Computed values

- tetragonal Cs$_{4}$NaIn$_{2}$TaS$_{8}$ in P4$_{2}$/nmc: r2SCAN+rVV10 G 13 GPa, E 33 GPa
- CaMgInSiSb in P3m1: r2SCANh magnetic moment per atom 0.0 μ_B/atom
- tetragonal ordered Ge$_{0.75}$Si$_{0.25}$O$_{2}$ in P-42$_{1}$m: r²SCAN E$_{form}$ -2.1 eV/atom
- SnGe4Si3 in I-42m: the study of doping limits (r2SCAN+rVV10, against HSE06's band edges) E$_{F}$ − E$_{V}$ at the p-type doping limit -1.44 eV, n-type Fermi-level limit below E$_{C}$ -0.41 eV
- trigonal ZrCoBi$_{2}$ in P3m1: r²SCAN bulk modulus K 91 GPa
- cubic Fe$_{2}$BeAl$_{3}$ in Fd-3m: r²SCAN largest site-resolved magnetic moment 2.12 Bohr magnetons, spontaneous magnetization 0.00 T, abs(P(E$_{F}$)) 0.00 %, energy of the lowest non-ferromagnetic order relative to the ferromagnetic state -75 meV per magnetic atom
- monoclinic Al$_{2}$Te$_{5}$ in C2/c: r2SCAN+rVV10 calculated minimum direct energy gap 1.18 eV
- tetragonal LiGaBr$_{4}$ in I-4: r²SCAN density 3.42 g/cc, formation energy ΔE$_{cp}$ relative to the most competing phases -35 meV/atom, cohesive energy per atom 2.86 eV/atom
- rock-salt SrTe in Fm-3m: r2SCAN+rVV10 atomic volume 37 Å3/atom
- monoclinic LiSi$_{2}$N$_{3}$ in Cc: r²SCAN density 3.06 g/cc, formation energy ΔE$_{cp}$ relative to the most competing phases 59 meV/atom, cohesive energy per atom 5.48 eV/atom
- orthorhombic Ge$_{2}$AsTe$_{3}$ (015) in Immm: r2SCAN+rVV10 (remark: perhaps lowered by a distortion) surface energy 0.2 J/m²
- CuSn2As3 in Cmc21: r2SCAN+rVV10 bulk modulus K 63 GPa
- orthorhombic Mg$_{2}$PdO$_{4}$ in Imma: r2SCAN+rVV10 atomic volume 11 Å3/atom
- monoclinic Bi$_{8}$PdO$_{8}$Br$_{12}$ (021) in C2/m: r2SCAN+rVV10 ionisation energy 6.1 eV
- tetragonal ordered Na$_{1.5}$Li$_{1.5}$Sb in P-4m2: r2SCAN+rVV10 magnetic moment per atom 0.0 μ_B/atom
- hexagonal ScRhGe in P-62m: r²SCAN bulk modulus K 154 GPa